Computed values

At the transition-state theory on optB88-vdW//r2SCAN+rVV10 level, the reaction O-H* + HfCp2Me2 → O-Hf(C5H5)Me2* + CpH (HfCp2Me2 = bis(cyclopentadienyl)dimethylhafnium) on wurtzite CoO(0001) with 5.7 bridging OH per nm² (a model of cobalt's native oxide) (1.40 nm² cell, gas at 10 Pa) (remark: r2SCAN+rVV10 missed its lab check on sticking probabilities; a lower path may exist; this method nearly closes the oxide's gap; with estimated vibrations) shows a log10 of the net rate per site in s⁻¹, ignoring competing reactions (150 °C) of -2.4, a log10 of the net rate per site in s⁻¹, ignoring competing reactions (250 °C) of -2.2, a log10 of the net rate per site in s⁻¹, ignoring competing reactions (350 °C) of -2.0 and a log10 of the net rate per site in s⁻¹, ignoring competing reactions (450 °C) of -1.9.
At the r2SCAN+rVV10 level, the reaction [C6H6N]* + CCTBA → [C6H6N]Co2(CO)5(C6H10)* + CO (CCTBA = dicobalt hexacarbonyl tert-butylacetylene) at a full inhibitor layer of aniline (bound by aniline → C6H6N* + ½ H2; 4.5 per nm²), less one molecule per cell, on clean TiN(100) surface (A = 1.78 nm² per cell) (remark: not checked against measurements; from a constrained structure, not a true saddle) shows a transition-state energy (relative to the separated reactants) of 2.03 eV and an activation barrier (from the adsorbed state) of 2.89 eV.
At the r2SCAN+rVV10 level, the reaction N-H* + Hf(MeCp)2Me(OMe) → N-Hf(MeCp)2Me* + MeOH (Hf(MeCp)2Me(OMe) = methoxo(methyl)bis(methylcyclopentadienyl)hafnium) on a-Si3N4 with 4.3 F/nm² and 4.3 NH/nm² (A = 1.16 nm² per cell) (remark: one patch of a glass that a learned potential made; the slab has a lower form) shows a Bader charge of the reacting N atom at the transition state of -2.16 e, a Bader charge of the reacting H atom at the transition state of 0.57 e, a Bader charge of the reacting Hf atom at the transition state of 2.27 e and a Bader charge of the reacting O atom at the transition state of -1.25 e.
At the transition-state theory on ωB97M-V//r2SCAN+rVV10 level, the reaction [C6H6N]* + Hf(OiPr)4 → OiPr* + [C6H6N]Hf(OiPr)3 (Hf(OiPr)4 = tetraisopropoxohafnium) at a full inhibitor layer of aniline (bound by aniline + OH* → C6H6N* + H2O; 4.2 per nm²), less one molecule per cell, on non-crystalline HfO2 with 6.7 surface OH groups per square nanometer (at a gas pressure of 10 Pa, in a 1.19 nm² simulation cell) (remark: not checked against measurements; in the adsorbed product the ligand only bridges to the surface; one patch of a glass that a learned potential made; the separated products may be too high; with estimated vibrations) shows a Arrhenius activation energy of desorption of the gaseous product (250 °C) of 1.54 eV and a log10 of the rate constant of desorption of the gaseous product in s⁻¹ (250 °C) of 7.2.
At the transition-state theory on optB88-vdW//r2SCAN+rVV10 level, the reaction Ru(acac)3 → C15H20O6Ru* + H* (by C-H scission; Ru(acac)3 = tris(acetylacetonato)ruthenium) on non-crystalline RuO2 skin on Ru(0001) carrying 3.8 OH groups per nm² (native oxide of ruthenium, modelled) (at a gas pressure of 10 Pa, in a 1.57 nm² simulation cell) (remark: r2SCAN+rVV10 missed its lab check on sticking probabilities; its electronic state is in doubt; one patch of a glass that a learned potential made; with estimated vibrations) shows a log10 of the rate constant of the reaction from the adsorbed state in s⁻¹ (250 °C) of 1.7.
At the transition-state theory on r2SCAN+rVV10 level, the reaction [C4H9S]* + Al(iBu)3 → iBu* + [C4H9S]Al(iBu)2 (Al(iBu)3 = triisobutylaluminium) at a full inhibitor layer of butanethiol (bound by BuSH → C4H9S* + ½ H2; 5.7 per nm²) on bare Ru(0001) (1.57 nm² cell, gas at 10 Pa) (remark: not checked against measurements; a surface atom is drawn up, over an unknown barrier; an inhibitor lifts off the surface, over an unknown barrier; from a constrained structure, not a true saddle; with estimated vibrations) shows a log10 of the prefactor of the reaction from the adsorbed state in s⁻¹ (250 °C) of 13.0 and a log10 of the rate constant of the reaction from the adsorbed state in s⁻¹ (250 °C) of -37.0.
At the optB88-vdW//r2SCAN+rVV10 level, bis(ethylcyclopentadienyl)ruthenium adsorbed on a full inhibitor layer of (dimethylamino)trimethylsilane (bound by SiMe3(NMe2) + H* → SiC3H9* + C2H7N; 3.3 per nm²) on Si0.5Ge0.5(100) with Si–Ge dimers each carrying OH on the Si and H on the Ge, the OH alternating sides along the row (A = 1.22 nm² per cell) (remark: not checked against measurements; one random arrangement of the alloy) shows a molecular adsorption energy (negative if bound) of -0.75 eV.
According to transition-state theory on rev-vdW-DF2//r2SCAN+rVV10, the reaction MoF6 → MoF4* + F* + F* at a full inhibitor layer of butylphosphonic acid (bound by BuPO3H2 → PC4H10O3* + ½ H2; 5.9 per nm²), less one molecule per cell, on clean Mo(110) (at a gas pressure of 10 Pa, in a 1.54 nm² simulation cell) (remark: not checked against measurements; each molecule is taken to wait as the bound ion; from a constrained structure, not a true saddle; its electronic state is in doubt; other bonds change too; the adsorbed precursor is ionized, so this holds only at about one per cell; the reference layer relaxed to a lower form; the top may be a constrained point on the way into the layer; with estimated vibrations) has a log10 of the rate constant of the reaction from the adsorbed state in s⁻¹ (400 °C) of -11.9.
According to HSE06-D3(BJ)//r2SCAN+rVV10, Co(CO)3(NO) adsorbed on non-crystalline SiO2 with 4.1 surface OH groups per square nanometer (A = 1.45 nm² per cell) (remark: not checked against measurements; its electronic state is in doubt; one patch of a glass that a learned potential made; the slab has a lower form) has a molecular adsorption energy (negative if bound) of -0.76 eV.
According to transition-state theory on r2SCAN+rVV10, dimethylbis(methylcyclopentadienyl)hafnium adsorbed on clean Co(0001) (at a gas pressure of 10 Pa, in a 1.47 nm² simulation cell) has a log10 of the equilibrium fractional coverage by the intact molecule, ignoring reactions (250 °C) of -0.7.
At the transition-state theory on rev-vdW-DF2//r2SCAN+rVV10 level, tetrakis(ethylmethylamido)hafnium adsorbed on OH/4H-SiC(0001) (one OH on every first-layer Si) (at a gas pressure of 10 Pa, in a 1.80 nm² simulation cell) (remark: not checked against measurements; on the hexagonally stacked one of this polytype's two terraces) shows a log10 of the equilibrium fractional coverage by the intact molecule, ignoring reactions (250 °C) of -10.2.
According to rev-vdW-DF2//r2SCAN+rVV10, the reaction Ru(tmm)(CO)3 → Ru(tmm)(CO)2* + CO* (Ru(tmm)(CO)3 = tricarbonyl(trimethylenemethane)ruthenium) at a full inhibitor layer of 1,2,4-triazole (bound by triazole → C2H2N3* + ½ H2; 5.4 per nm²) on clean Cu(111) (A = 1.48 nm² per cell) (remark: not checked against measurements; a spectator ligand has slipped on or left its metal; the inhibitors move aside, over an unknown barrier) has a transition-state energy (relative to the separated reactants) of 1.94 eV, an activation barrier (from the adsorbed state) of 2.35 eV and a shift of the transition-state energy by the inhibitor (inhibited less uninhibited surface, each at its best site) of 1.99 eV.
At the ωB97M-V//r2SCAN+rVV10 level, the reaction [C2H5O]* + MoO2Cl2 → Cl* + [C2H5O]MoO2Cl at a full inhibitor layer of ethanol (bound by EtOH + OH* → C2H5O* + H2O; 3.4 per nm²) on model native oxide of Mo: a-MoO3, 4.1 OH nm⁻² (A = 1.46 nm² per cell) (remark: not checked against measurements; one patch of a glass that a learned potential made) shows a reaction energy (from the separated reactants to the adsorbed products) of -0.57 eV and a reaction energy (from the separated reactants to the separated products) of 0.23 eV.
At the transition-state theory on optB88-vdW//r2SCAN+rVV10 level, the reaction [C2H5O]* + HfI4 → I* + [C2H5O]HfI3 at a full inhibitor layer of ethanol (bound by EtOH → C2H5O* + ½ H2; 6.7 per nm²) on bare W(110) (1.48 nm² cell, gas at 10 Pa) (remark: not checked against measurements; a lower path may exist; from a constrained structure, not a true saddle; the top may be a constrained point on the way into the layer; with estimated vibrations) shows a Arrhenius activation energy of the reaction from the adsorbed state (250 °C) of 1.20 eV, a log10 of the rate constant of the reaction from the adsorbed state in s⁻¹ (250 °C) of 0.5, a log10 of the reverse rate constant in s⁻¹ (250 °C) of 0.5 and a log10 of the reaction probability per collision (250 °C) of -11.1.
At the ωB97M-V//r2SCAN+rVV10 level, the reaction Ge-H* + Si2H6 → Ge-SiH3* + SiH4 on Ge(100)-(2×1) with H-Ge-Ge-H surface dimers (one H per dimer atom) (A = 1.28 nm² per cell) (remark: r2SCAN+rVV10 missed its lab check on barriers; other bonds change too) shows an activation barrier (from the adsorbed state) of 2.55 eV and a transition-state energy (relative to the separated reactants) of 2.04 eV.
At the rev-vdW-DF2//r2SCAN+rVV10 level, the reaction Hf(NMe2)4 → Hf(NMe2)3* + NMe2* (Hf(NMe2)4 = tetrakis(dimethylamido)hafnium) at a full inhibitor layer of butanethiol (bound by BuSH → C4H9S* + H*; 4.4 per nm²) on adsorbate-free (010) face of NiSi (Miller indices referred to the Pnma cell with b shortest) (A = 1.13 nm² per cell) (remark: not checked against measurements; crowded by its periodic images; from a constrained structure, not a true saddle; the slab has a lower form) shows an activation barrier (from the adsorbed state) of 4.71 eV.
At the transition-state theory on rev-vdW-DF2//r2SCAN+rVV10 (no better than guessing on published processes) level, the initial uptake of bis(cyclopentadienyl)dimethylhafnium with no inhibitor on bare Cu(111) versus methylated amorphous SiO2 (a model of SiOCH), with 2.8 Si-CH3 and 1.4 OH per nm² (under 10 Pa of precursor) (remark: this method missed its lab check on sticking probabilities; first steps on ideal surfaces, not a film's selectivity; one patch of a glass that a learned potential made; the limits are for a further step that takes 1 s or no time; the slab may have a lower form; this approach missed its lab check on selectivity; uptake on Cu(111) may be too high) shows a lower limit of log10 of the uptake rate on Cu(111) over that on SiOCH (150 °C) of -6.0, a lower limit of log10 of the uptake rate on Cu(111) over that on SiOCH (250 °C) of -4.4, a lower limit of log10 of the uptake rate on Cu(111) over that on SiOCH (350 °C) of -3.3, a upper limit of log10 of the uptake rate on Cu(111) over that on SiOCH (150 °C) of -2.3, a upper limit of log10 of the uptake rate on Cu(111) over that on SiOCH (250 °C) of -1.6 and a upper limit of log10 of the uptake rate on Cu(111) over that on SiOCH (350 °C) of -1.2.
At the transition-state theory on HSE06-D3(BJ)//r2SCAN+rVV10 level, the reaction O-H* + Ru(PhEt)(Et-chd) → O-Ru(PhEt)(Et-chd·H)* (Ru(PhEt)(Et-chd) = (1-ethyl-1,4-cyclohexadiene)(ethylbenzene)ruthenium) on amorphous Si2N2O with 1.7 NH2, 3.4 OH and 3.4 NH per nm² (1.18 nm² cell, gas at 10 Pa) (remark: r2SCAN+rVV10 missed its lab check on sticking probabilities; a lower path may exist; its edge-sharing tetrahedra may be unusually reactive; one patch of a glass that a learned potential made; the slab has a lower form) shows a Arrhenius activation energy of the reaction from the adsorbed state (250 °C) of 1.71 eV, a log10 of the rate constant of the reaction from the adsorbed state in s⁻¹ (250 °C) of -4.4, a log10 of the reverse rate constant in s⁻¹ (250 °C) of 4.7 and a log10 of the forward rate per site in s⁻¹, ignoring the reverse reaction (250 °C) of -9.2.
According to r2SCAN+rVV10, the reaction Ru(EtCp)2 → C14H17Ru* + H* (by C-H scission, on the surface's metal atoms; Ru(EtCp)2 = bis(ethylcyclopentadienyl)ruthenium) on clean β-Mo2N-type tetragonal W2N(001) (A = 1.46 nm² per cell) (remark: crowded by its periodic images; the slab has a lower form) has a C-H distance at the transition state (a bond that the reaction breaks) of 1.52 Å, a lower bound on the transition state's imaginary frequency of 898 cm-1 and a zero-point correction to the transition-state energy (relative to the separated reactants) of -0.36 eV.
According to transition-state theory on optB88-vdW//r2SCAN+rVV10, the reaction MoCl5 → MoCl4* + Cl* at a full inhibitor layer of ethanol (bound by EtOH + OH* → C2H5O* + H2O; 4.5 per nm²) on hydroxylated monoclinic ZrO2 (-111) surface with a bridging OH density of 4.5 nm⁻² (at a gas pressure of 10 Pa, in a 1.33 nm² simulation cell) (remark: not checked against measurements; from a constrained structure, not a true saddle; in the adsorbed product the ligand only bridges to the surface; no saddle was found; the product can fall back, so it assumes a further step that takes 1 s; with estimated vibrations) has a log10 of the net rate per site in s⁻¹, ignoring competing reactions (250 °C) of -4.5, a log10 of the net rate per site in s⁻¹, ignoring competing reactions (400 °C) of -6.6 and a log10 of the net rate per site in s⁻¹, ignoring competing reactions (550 °C) of -7.9.
According to transition-state theory on r2SCAN+rVV10, the reaction MoO2(acac)2 → C10H13MoO6* + H* (by C-H scission, on the surface's metal atoms; MoO2(acac)2 = bis(acetylacetonato)dioxomolybdenum) on clean c-TaN(100), distorted (at a gas pressure of 10 Pa, in a 1.54 nm² simulation cell) (remark: this method missed its lab check on sticking probabilities; a structure isn't fully relaxed; crowded by its periodic images; its electronic state is in doubt; other bonds change too; the ideal slab's distortion is peculiar to this cell) has a log10 of the reaction probability per collision (250 °C) of 0.0.
According to transition-state theory on r2SCAN+rVV10, the reaction O-H* + MoO2Cl2 → O-MoO2Cl* + HCl on GaN(0001) with 3/4 ML OH and 1/4 ML H2O on the top-layer Ga atoms (at a gas pressure of 10 Pa, in a 1.05 nm² simulation cell) (remark: this method missed its lab check on sticking probabilities; a lower path may exist; includes a rearrangement of the surface; other bonds change too; the polar slab has an unscreened field; the slab has a lower form) has a log10 of the net rate per site in s⁻¹, ignoring competing reactions (150 °C) of 0.9, a log10 of the net rate per site in s⁻¹, ignoring competing reactions (250 °C) of 2.7, a log10 of the net rate per site in s⁻¹, ignoring competing reactions (350 °C) of 2.0 and a log10 of the net rate per site in s⁻¹, ignoring competing reactions (450 °C) of 1.3.
At the transition-state theory on rev-vdW-DF2//r2SCAN+rVV10 level, the reaction Ru(tmm)(CO)3 → Ru(tmm)(CO)2* + CO (Ru(tmm)(CO)3 = tricarbonyl(trimethylenemethane)ruthenium) at a full inhibitor layer of butanethiol (bound by BuSH + OH* → C4H9S* + H2O; 5.8 per nm²), less one molecule per cell, on hydroxylated (0001) face of hexagonal La2O3 at an areal OH density of 10.0 nm⁻² (at a gas pressure of 10 Pa, in a 1.20 nm² simulation cell) (remark: not checked against measurements; from a constrained structure, not a true saddle; the final products' energy is unknown; the slab has a lower form; the surface has many forms, and lower ones may exist; with estimated vibrations) shows a log10 of the net rate per site in s⁻¹, ignoring competing reactions (150 °C) of -43.4, a log10 of the net rate per site in s⁻¹, ignoring competing reactions (250 °C) of -35.3 and a log10 of the net rate per site in s⁻¹, ignoring competing reactions (350 °C) of -29.9.
According to transition-state theory on rev-vdW-DF2//r2SCAN+rVV10, tetrakis(dimethylamido)hafnium adsorbed on a full inhibitor layer of aniline (bound by aniline → C6H6N* + ½ H2; 3.4 per nm²) on bare WC(0001) with W termination (at a gas pressure of 10 Pa, in a 0.88 nm² simulation cell) (remark: not checked against measurements; crowded by its periodic images; the layer has a lower form; with estimated vibrations) has a log10 of the equilibrium fractional coverage by the intact molecule, ignoring reactions (250 °C) of -7.8.
According to optB88-vdW//r2SCAN+rVV10, the reaction C4H7O* + H2O → butanal + OH* at a full inhibitor layer of butanal (bound by butanal → C4H7O* + H*; 3.8 per nm²) on bare TiSi2(001) in the C54 phase (A = 1.57 nm² per cell) (remark: r2SCAN+rVV10 missed its lab check on layers' densities and losses; the saddle covers only part of the step; the slab has a lower form) has an activation barrier (from the adsorbed state) of 0.14 eV and a transition-state energy (relative to the separated reactants) of -0.38 eV.
At the transition-state theory on r2SCAN+rVV10 level, the reaction [C4H9S]* + Hf(NMe2)4 → NMe2* + [C4H9S]Hf(NMe2)3 (Hf(NMe2)4 = tetrakis(dimethylamido)hafnium) at a full inhibitor layer of butanethiol (bound by BuSH → C4H9S* + ½ H2; 6.5 per nm²) on clean NiAl(110) surface (at a gas pressure of 10 Pa, in a 0.92 nm² simulation cell) (remark: not checked against measurements; a higher saddle may lie on the way; a surface atom is drawn up, over an unknown barrier; an inhibitor lifts off the surface, over an unknown barrier; from a constrained structure, not a true saddle; includes a rearrangement of the surface; the products lie above the transition state; the top may be a constrained point on the way into the layer; with estimated vibrations) shows a log10 of the reverse rate constant in s⁻¹ (250 °C) of 11.7 and a log10 of the reaction probability per collision (250 °C) of -33.0.
At the optB88-vdW//r2SCAN+rVV10 level, the reaction HfCl4 → HfCl3* + Cl* at a full inhibitor layer of aniline (bound by aniline → C6H6N* + H*; 2.7 per nm²) on amorphous Al2O3 with no terminating surface groups (A = 1.11 nm² per cell) (remark: not checked against measurements; one patch of a glass that a learned potential made; other bonds change too) shows a reaction energy (from the separated reactants to the adsorbed products) of -0.21 eV.